Computed values

When the reaction Rh(acac)(cod)* → Rh(cod)* + acac* on Rh(111) precovered with 0.6 acac per nm² (1.57 nm² cell, acac: acetylacetonate, cod: 1,5-cyclooctadiene) is calculated with RPBE//rev-vdW-DF2 (remark: DFT didn't follow the whole path; the reactant is unbound in this method, so this means little), the activation energy (Ea) relative to the adsorbed reactant state is 0.20 eV.
When the reaction HfCp(NMe2)3 → C11H22HfN3* + H* (by C-H scission; HfCp(NMe2)3 = (cyclopentadienyl)tris(dimethylamido)hafnium) at a full inhibitor layer of (dimethylamino)trimethylsilane (bound by SiMe3(NMe2) → SiC5H14N* + ½ H2; 1.9 per nm²) on clean Ru(0001) (1.57 nm² cell) is calculated with rev-vdW-DF2//r²SCAN+rVV10 (remark: not checked against measurements; the inhibitors move aside, over an unknown barrier), the reaction energy to the adsorbed products, relative to the separated reactants is -0.45 eV.
We ran GGA-PBEsol on the band of the Si-O stretch of O bonded to two Si (mixed with the O-Si stretch of SiH3 bonded to O; one mode per cell) at the reacting site after the step O-H* + SiH3(NiPr2) → O-SiH3* + HNiPr2 on Q³ α-cristobalite SiO2(101) surface (4.9 SiOH nm⁻²) (1.6 nm² cell) (remark: not checked against measurements; the product may have lower forms; rough, from few k-points) and found that its total in-plane IR intensity per cell (both components added) is 99 km/mol.
When a single Cu adatom at an A-type step on Cu(111) with 50% Si in the edge row, at every other site is calculated with transition-state theory on PBEsol with r²SCAN+rVV10's prefactor (remark: the same calculation in r2SCAN+rVV10 missed its lab check on barriers; the added element's arrangement is assumed; the prefactor is assumed, and may be tenfold off), the exchange rate per path for step descent at 25 °C is 3.8e+08 s⁻¹, the exchange rate per path for step descent at 100 °C is 2.1e+09 s⁻¹, the exchange rate per path for step descent at 250 °C is 1.5e+10 s⁻¹ and the exchange rate per path for step descent at 400 °C is 4.6e+10 s⁻¹.
We ran PBE0-D3(BJ) on gaseous BHEt2 and found that its coordination bond length B-H, central atom to ligand is 1.205 angstrom, its coordination bond length B-C, central atom to ligand is 1.561 angstrom, its IAO partial charge of the central B atom is 0.22 e and its net atomic charge of the central boron atom by Bader partitioning is 1.96 e.
When Lu3Pd2Ga9 (Immm) (r2SCAN structure, axes a < b < c) is calculated with HSE, the G/A (ballistic) across (001) is 0.167 ×10¹⁵ S/m², the G/A (ballistic) across (100) is 0.216 ×10¹⁵ S/m², the G/A (ballistic) across (010) is 0.180 ×10¹⁵ S/m², the G/A (ballistic) across (110) is 0.218 ×10¹⁵ S/m², the G/A (ballistic) across (101) is 0.211 ×10¹⁵ S/m² and the G/A (ballistic) across (011) is 0.191 ×10¹⁵ S/m².
When [In(C2H7NO)(H2O)4]3+ + C2H7NO = [In(C2H7NO)2(H2O)2]3+ + 2 H2O (aqueous) (ligand, in any protonation state: ethanolamine) is calculated with PBE0-D3(BJ)/SMD//B3LYP-D4 with no outer waters (remark: the same calculation in ωB97M-V/SMD missed its lab check; the method's mean absolute error on like measurements is 8.8 log units), the log10 K_assoc at T = 25 °C is 8.8.
We ran r²SCAN+rVV10 on the reaction HfCl4 → HfCl4* (between the inhibitors) at a full inhibitor layer of (dimethylamino)trimethylsilane (bound by SiMe3(NMe2) → SiC5H14N* + ½ H2; 2.0 per nm²) on bare Co(0001) (1.47 nm² cell) (remark: not checked against measurements; the inhibitors move aside, over an unknown barrier; the top may be a constrained point on the way into the layer) and found that its transition-state energy relative to the separated reactants is -0.51 eV and its energy barrier with respect to the adsorbed state is 0.12 eV.
When EtI adsorbed on bare β-Mo2N(001) (coverage 0.69 per nm², reacted: split into C2H5 (on Mo) and I (on Mo), 1 I-C bond opened) is calculated with vdW-DF2 (remark: the same calculation in r2SCAN+rVV10 missed its lab check; the surface is metastable, as it has a lower form; other products may be lower), the energy change on reactive adsorption of the gas-phase molecule (negative if exothermic) is -2.48 eV.
We ran RPBE//r²SCAN+rVV10 on the etch step (*Ge)GeCl3 → *GeCl + GeCl2(g) (GeCl2 leaving; once the site has reacted with 2 Cl2) on Ge(100)-(2×1) surface with every surface dimer terminated by one Cl per atom (1.28 nm² cell) (remark: r2SCAN+rVV10 missed its lab check on desorption; includes the strain of a crowded layer) and found that its energy of reaction with the products at infinite separation is -1.27 eV and its E_des(product) is -0.56 eV.
We ran HSE on Al_Ti in rutile titania (P4_2/mnm) (charge +1, spin 1, about Cs symmetry, nucleus: O with 1 Al at 1.95 Å and 2 Ti at 2.15 Å, with the most spin, mean of 2 alike) and found that its ¹⁷O Fermi contact term is -25.6 MHz, its uniaxial hyperfine constant b of the oxygen-17 nucleus (A∥ = a + 2b) is -65.0 MHz, its oxygen-17 quadrupole coupling constant (QCC) is -14.1 MHz, its asymmetry parameter η is 0.08, its spin density integrated over the atom's Voronoi cell is 0.874 electrons and its atomic s spin population ρs (PAW sphere) is 0.013 electrons.
We ran PBEsol ΔSCF on r²SCAN+rVV10 geometries on a Cl atom (bonded to Hf, and to Mo of the surface; one of 3 alike) of intact adsorbed HfCl4 on clean Mo(110) (coverage 0.89 per nm²) (remark: its lab check passed, but had no case like this) and found that its Cl 2p3/2 core-electron binding energy (CEBE) from EF on a scale anchored to one measured line is 199.09 eV.
When a 5-atom copper nucleus on the clean GaN(10-10) surface (lowest heaped or upright form) is calculated with r²SCAN+rVV10, the shortest Cu-Cu distance in the cluster is 2.30 angstrom, the minimum distance to surface N atoms is 1.88 angstrom, the total Bader charge of the cluster is 0.53 e, the sum of the Hirshfeld spin moments of the cluster atoms is 0.4 μB and the E_adh (vs. isolated cluster at its as-adsorbed geometry, positive if bound) is 7.82 eV.
We ran r²SCAN on an O atom (bonded to 1 Ga and 2 Zn; to 1 In, 1 Ga and 1 Zn without the defect; 3.25 Å from the defect) at interstitial H (charge +1; as a hydroxyl; nearest metals Zn at 2.6 Å, Zn at 2.6 Å, In at 2.8 Å, In at 2.9 Å and Ga at 3.2 Å) in amorphous InGaZnO4 of low density (5.24 g/cm³) (remark: not checked against measurements; a learned potential made the glass; without the cell's charged background, about 0.2 eV higher per unit of positive charge; with the core hole its sign may differ) and found that its O 1s binding energy shift in the initial-state approximation, relative to the O mean in the pristine film is -0.14 eV and its O 1s binding energy shift in the initial-state approximation, relative to the same atom without the defect is 0.35 eV.
When the gas-phase reaction Ru(acac)3 → Ru(acac)2 + acac (acac: acetylacetonate) is calculated with optB88-vdW//PBE0-D3(BJ) (remark: not checked against measurements), the heat of reaction, ΔH, at 298 K is 338.6 kJ/mol.
When the initial uptake of methylsilane with no inhibitor on bare Si0.5Ge0.5(100), with buckled dimers (p(2×2)) versus amorphous SiO2 with 4.1 OH per nm² (precursor at 10 Pa) is calculated with transition-state theory on optB88-vdW//r²SCAN+rVV10 (no better than guessing on published processes) (remark: r2SCAN+rVV10 missed its lab check on sticking probabilities; first steps on ideal surfaces, not a film's selectivity; one patch of a glass that a learned potential made; the slab has a lower form; this approach missed its lab check on selectivity), the log10 of the uptake rate on bare SiGe over that on SiO2 (400 °C) is 6.5.